First-principles data

At the r²SCAN level, TiNbNi2Si4 (titanium niobium nickel silicide) [P4mm] shows a computed band gap of 0.0 eV.
At the r2SCAN+rVV10 level, galena (lead sulfide) [Fm-3m] shows a distance to the next valence band of 1.82 eV.
At the r²SCAN level, Ba2OF2 [Ibam] shows a distance to the next valence band of 0.05 eV.
At the r²SCAN level, the Ca-Ag-Al compound CaAg6Al6 [Immm] shows a formation energy of -0.2 eV per atom.